DFT results

compound	space group	functional	result
BaAs₂O₆	#162	r2SCAN+rVV10	mean atomic volume 13.4 Å³/atom
Mn₂V₃O₈	#8	r2SCAN+U	formation energy from the elements -2.27 eV per atom
Al(CO₃)(OH)·H₂O	#9	DFT-HSE06	total magnetic moment per atom 0.00 μB per atom
KCrTe	#129	r2SCAN+rVV10	mean atomic volume 28.8 Å³/atom